DFT results

With r²SCAN+rVV10, we obtain for a single Mo adatom on two layers of pseudomorphic Pt on Ir(111) (remark: functionals disagree on its spin; the added element's arrangement is assumed) a nearest-neighbour distance to Pt at the saddle point for the most facile hop of 2.46 Å, an adatom z coordinate at the saddle point of the easiest hop, with the clean surface's topmost atom at z = 0 of 1.96 Å, a Bader partial charge at the lowest-barrier hop's transition state of 0.91 e and an absolute Hirshfeld spin moment of the adatom at the saddle point of the easiest hop of 3.01 μB.
With r²SCAN+rVV10, we obtain for a single Pt adatom on Pt(111) under 3% of biaxial compression (remark: the program warned about an electronic state) a nearest-neighbour distance to Pt at the saddle point for the most facile hop of 2.50 Å, an adatom z coordinate at the saddle point of the easiest hop, with the clean surface's topmost atom at z = 0 of 1.95 Å, a Bader partial charge at the lowest-barrier hop's transition state of -0.01 e and an absolute Hirshfeld spin moment of the adatom at the saddle point of the easiest hop of 0.00 μB.